Simulation summary

| compound | space group | case | functional | remark | result |
|---|---|---|---|---|---|
| CaSn₂As₂ | R3̄m | - | DFT (r2SCAN) | - | net magnetic moment 0.00 μB/atom |
| Fe₄Al | I4/m | - | r²SCAN+DMFT at 600 K with a fixed double counting | - | magnetic ions' share of the states at the poorer edge of the gap by DMFT, taken as 0 if there is no gap or a wide band sets it 0.00 %; mean lasting moment of the Fe atoms by DMFT 1.37 μB |
| BiGaO₃ | Pnma | - | hybrid DFT (HSE06) | - | calculated least direct gap 4.27 eV |
| ZrTiMn2 | Fm-3m | (311) surface | DFT (r2SCAN) | perhaps lowered by a distortion | surface energy 1.59 J/m2 |
| TiPt5Te2 | I4/mmm | - | r²SCAN+rVV10 | - | calculated band gap 0.00 eV |
| SrLaAlTcO6 | Pmma | - | DFT (r2SCAN) | - | largest atomic moment 1.51 μB; magnetisation 0.00 T; lead of parallel spins over the best other order -234 meV per magnetic atom |
| Ti₂GeO₂ | Cmcm | - | DFT (r2SCAN) | - | density 5.17 g/cm³; energy above competing phases 197 meV/atom; cohesive energy 5.88 eV/atom; states at Fermi level 0.54 per eV per atom |
| Ba₃Y₂P₄ | P2₁/m | - | DFT (r2SCAN) | - | density 4.36 g/cm³; energy above competing phases 105 meV/atom; cohesive energy 4.52 eV/atom |
| NiPd₅ | C2/m | j: 0.0, double counting: fixed, bands: pbesol, kelvin: 600 | PBEsol+DMFT at 600 K with J = 0 eV and a fixed double counting | - | magnetic ions' share of the states at the poorer edge of the gap by DMFT, taken as 0 if there is no gap or a wide band sets it 0.00 % |
| Ba2Sr2MnFeTaWO12 | R3 | - | DFT (r2SCAN) | - | density 7.04 g/cm³; energy above competing phases 16 meV/atom; cohesive energy 6.13 eV/atom |
| Ba₂BiCoO₅ | P2₁/c | - | r²SCAN+U | - | volume 16.9 Å³/atom |
| La₆Gd₂O₁₁ | Pm | - | DFT (r2SCAN) | - | gain of a spin spiral over the lowest collinear order 0.0 meV per magnetic atom; angle from collinear of the spiral's nearest spins that turn 0.00 °; twist of the spin spiral 0 ° per nm |
| BiRu₂O₇ | I2₁2₁2₁ | - | DFT (r2SCAN) | - | volume 13.2 Å³/atom |
| Ce2Co12P7 | P-6 | - | DFT (r2SCAN) | - | formation energy -0.70 eV/atom |
| Li₃Te₂ | P3̄m1 | - | DFT (r2SCAN) | - | volume 24.2 Å³/atom |
| YTh4CoPd14 | C2/m | (100) surface | DFT (r2SCAN) | - | surface energy 1.50 J/m2 |